Simulation summary

At the LAK on r²SCAN geometries level, an O atom (neighbours Ga at 1.82 Å (which has 4 O), Zn at 1.94 Å (3 O), Zn at 1.96 Å (4 O); 2.62 Å from the defect) at interstitial H (charge -1; as H on metal; nearest metals Zn at 1.7 Å, Zn at 1.8 Å, Zn at 2.9 Å, In at 3.0 Å and Ga at 3.6 Å) in low-density a-InGaZnO4 (ρ = 5.24 g/cm³) (remark: such values missed their lab check; a learned potential made the glass; usually not the lowest form at this charge; includes a lasting rearrangement of the glass; the sign means little, as η is near 1) shows a quadrupole coupling C_Q of ¹⁷O of 3.67 MHz and a field-gradient asymmetry η of 0.83.